Ag1 F5 Mg1 in Imma, No. 74 by HSE06 with independent particles => Abbe number νd calculated with HSE06 bands 13.4, electronic contribution to the relative permittivity from HSE06 bands at the independent-particle level 2.46